First-principles data

r2SCAN+D3(BJ)-ATM run on Ca₄IrO₆ [#167], sulfur atom occupying an oxygen lattice site (SO), 1/24 substitution (remark: doubtful: it includes the strain energy of another functional's geometry) finished: substitutional energy = 2.6 eV
HISS run on ScGe₂ (scandium digermanide) [#63], (001)-oriented surface, slab thickness = 7.6 Å (remark: doubtful: it includes the strain energy of another functional's geometry) finished: E_surf = 1.2 J/m²
hybrid DFT (HSE06) run on Ti₂WRh, (110)-oriented film, t ≈ 9 Å, outermost Ti atoms replaced with Cr (remark: doubtful) finished: WF = 4.3 eV
rev-vdW-DF2 run on WAl₁₂ [#204], iridium atom occupying a tungsten lattice site (IrW), 1/4 substitution (remark: doubtful: it includes the strain energy of another functional's geometry) finished: substitutional energy = -1.5 eV
DFT (PBEsol) run on Mg3N2 [P63/mmc], C substituting for N (5-fold site), 1 in 28 finished: cell spin magnetic moment = 1 Bohr magnetons, maximum site-projected spin moment = 0.456 Bohr magnetons
MACE-MPA-0 (machine-learned potential) run on Ba₄CaSn₃O₁₂ [#229], neutral oxygen-site vacancy (VO) (next to 1 Ca and 1 Sn), pure-element reservoirs, 40-atom supercell finished: E_f = -0.1 eV
DFT (PBEsol) run on HfZr₃TiN₅ [#107] finished: density of states within about 0.4 eV of the Fermi energy = 0.360 states/eV per atom
r2SCAN+D3(BJ) run on VSnS₂Se₂ [#6] finished: average layer-to-layer distance = 5.853 Å
DFT (PBEsol) run on CaScNi₂Al₄(010) surface [#38], slab thickness = 8.0 Å finished: density of states within about 0.2 eV of the Fermi energy = 0.627 states/eV per atom
hybrid DFT (HSE06) run on Pt₃Pd₇ [#2], silver atom occupying a palladium lattice site (AgPd) (site 1 of 4), 1/21 substitution finished: density of states within about 0.4 eV of the Fermi energy = 1.129 states/eV per atom
SG4 run on Pt4Au5 [I4/mmm] finished: density of states within about 0.2 eV of the Fermi energy = 0.780 states/eV per atom
vdW-DF-C09 run on GaAl₅As₂Sb₄ [#156], zinc atom occupying a gallium lattice site (ZnGa), 1/4 substitution finished: calculated HOMO-LUMO gap = 0.000 eV
DFT (r2SCAN) run on MnRuFeGa [R3m] finished: density of states within about 0.4 eV of the Fermi energy = 0.782 states/eV per atom, maximum site-projected spin moment = 3.252 Bohr magnetons
HISS run on Mn₂RuZnN [#123] finished: maximum site-projected spin moment = 3.518 Bohr magnetons
rVV10 run on SbAt₃ [#148] finished: harmonic mean of the directional hole effective masses = 0.624 m₀, Voigt–Reuss–Hill shear modulus = 7.89 GPa, polycrystalline Young's modulus (Hill) = 20.43 GPa, C11 = 28.88 GPa, C12 = 10.27 GPa
PBEsol+DMFT run on SrRh₂Zn₂(100) surface [#139], slab thickness = 10.6 Å finished: largest persistent d-electron local moment in the paramagnet = 0.117 Bohr magnetons, maximum instantaneous local moment of a d shell = 1.031 Bohr magnetons, QP mass enhancement = 1.161